Simulation summary

LAK on r²SCAN geometries run on amorphous oxide of Ga and Zn in the atomic ratio 1:5, Zn atom (bonded to 4 O; 3.75 Å from the defect) at interstitial H (charge +1; as a hydroxyl; nearest metals Zn at 2.3 Å, Zn at 2.3 Å, Zn at 2.4 Å, Zn at 2.6 Å and Zn at 2.9 Å) (remark: such values missed their lab check; a learned potential made the glass) finished: quadrupole coupling C_Q of ⁶⁷Zn = -26.3 MHz
HSE06 on r²SCAN geometries run on amorphous oxide of In and Zn in the atomic ratio 1:5, Zn atom (bonded to 4 O; 3.71 Å from the defect) at an O vacancy holding one H (charge +1; as H on metal; the missing O was bonded to 2 In and 2 Zn; nearest metals Zn at 1.9 Å, In at 2.2 Å, In at 2.4 Å, Zn at 2.7 Å and Zn at 3.6 Å) (remark: such values missed their lab check; a learned potential made the glass) finished: quadrupole coupling C_Q of ⁶⁷Zn = -23.8 MHz
HSE06 on r²SCAN geometries run on amorphous oxide of In and Zn in the atomic ratio 1:2, Zn atom (bonded to 5 O; to 4 O without the defect; 3.85 Å from the defect) at an O vacancy (charge +2; the missing O was bonded to 1 In and 3 Zn; nearest metals Zn at 1.6 Å, Zn at 2.2 Å, Zn at 2.2 Å, In at 3.2 Å and In at 3.3 Å) (remark: such values missed their lab check; a learned potential made the glass; includes a lasting rearrangement of the glass) finished: quadrupole coupling C_Q of ⁶⁷Zn = -23.5 MHz
r2SCAN run on amorphous oxide of In and Zn in the atomic ratio 1:3, Zn atom (bonded to 4 O; 3.87 Å from the defect) at an O vacancy (charge 0; the missing O was bonded to 2 In and 1 Zn; nearest metals In at 2.0 Å, In at 2.1 Å, Zn at 2.6 Å, Zn at 2.8 Å and Zn at 3.4 Å) (remark: such values missed their lab check; a learned potential made the glass; it may ionize in a larger cell) finished: quadrupole coupling C_Q of ⁶⁷Zn = -37.1 MHz, field-gradient asymmetry η = 0.63